{"compound": "Pd₃Co", "space_group": "P6₃/mmc", "method": "MEAM (force field)", "average volume per atom [Å3/atom]": 13.6}
{"compound": "RuNi₃Ag₃Al", "space_group": "R3m", "method": "DFT-r2SCAN", "average volume per atom [Å3/atom]": 13.9}
{"compound": "β-berlinite (AlPO₄)", "system": "ε_biax = +2% in the (0001) plane", "method": "DFT-r2SCAN", "perpendicular strain ε_⊥ along the (0001) normal [%]": -2.585}
{"compound": "C₈H₅NiS₅", "space_group": "P2₁", "system": "under 3 GPa pressure", "method": "rVV10", "remark": "without LO-TO splitting", "highest optical phonon frequency at Γ [cm⁻¹]": 3197}
{"compound": "C4H16Cl4FeN2", "space_group": "P21/c", "system": "at 0.5 GPa", "method": "HISS", "maximum site-projected spin moment [μB]": 3.595}
{"compound": "VHf₂TaSi₄", "space_group": "Pmmm", "system": "under 12 GPa pressure", "method": "revTPSS", "density of states N(E) averaged over approximately E_F ± 0.2 eV [states/eV per atom]": 0.452}
{"compound": "C3ClN", "space_group": "P21/m", "method": "HSE06+D3", "a [Å]": 5.031, "b lattice parameter [Å]": 6.277, "unit cell dimension c [Å]": 6.072, "crystal density [g/cm^3]": 1.487, "nearest-neighbor distance averaged over all atoms [Å]": 1.266, "β angle of the conventional unit cell [deg]": 95.42}
{"compound": "ReMo₂Se₄Te₂", "space_group": "P3m1", "method": "rev-vdW-DF2", "ΔH_f [eV per atom]": -0.31}
{"compound": "C₄H₁₂P₁₀S₈", "space_group": "P1̄", "method": "HSEsol", "calculated electronic band gap [eV]": 0.85}
{"compound": "AgMnSe₂", "space_group": "R3m", "method": "SevenNet-l3i5 (machine-learned potential)", "ΔH_f [eV per atom]": -0.27}
{"compound": "YScCu₂O₄", "space_group": "P3̄m1", "system": "ε_biax = -3.6% in the (0001) plane", "method": "DFT-r2SCAN", "calculated electronic band gap [eV]": 2.69}
{"compound": "omega-phase Ti", "system": "uniaxially strained by +1% along [0001]", "method": "optB88-vdW", "⟨v_F⟩ [10⁵ m/s]": 2.250}
{"compound": "Ge₃Cl₂Br₄", "space_group": "P3̄m1", "method": "r²SCAN+rVV10", "remark": "doubtful", "m_h* (harmonic average over directions) [m0]": 3.429}
{"compound": "ZnCdSi₂As₄", "space_group": "I4̄", "method": "DFT-r2SCAN", "m_h* (harmonic average over directions) [m0]": 0.203}
{"compound": "Mn3Ge", "space_group": "I4/mmm", "method": "DFT-r2SCAN", "ΔH_f [eV per atom]": -0.17}
{"compound": "KReBr6", "space_group": "R-3", "method": "PBEsol+SOC", "density of states N(E) averaged over approximately E_F ± 0.2 eV [states/eV per atom]": 0.568, "maximum site-projected spin moment [μB]": 1.404, "highest atom-resolved orbital moment m_L in absolute value [μB]": 0.181}